Computed values

Sc3AlO (Pm-3m) / r2SCAN+rVV10 / volume 17 Å³ per atom